Calculated properties

## AlPSe4SiZn2 in C222, orthorhombic
r²SCAN results
modulus of rigidity (G): 33 GPa
Young's modulus E: 83 GPa

## Re-Tc compound ReTc3 in P63/mmc, hexagonal
r²SCAN results
modulus of rigidity (G): 137 GPa
Young's modulus E: 363 GPa

## Cd5(SH)S4Cl in Pmn21
HSE06+D3 results
volume per atom: 23 Å3/atom

## NdPa4O10 (neodymium protactinium oxide) in R-3m, rhombohedral, neutral O monovacancy, O-rich chemical potentials
r²SCAN results
defect formation energy: 6.2 eV

## ThPt3Be2 in P6/mmm, neutral Pt vacancy
GGA-PBEsol results
total magnetic moment change ΔM upon vacancy formation: 0.00 μ_B

## LiMnO4 (lithium manganese oxide) in Cmcm, orthorhombic
HSE results
calculated smallest direct gap: 2.70 eV

## Ba7HgO28Sr6 in P-1, triclinic, start: r²SCAN
GW (G₀W₀@r2SCAN) results
calculated band gap Eg: 4.1 eV

## C15 Be2Ta
r²SCAN results
volume per atom: 11 Å3/atom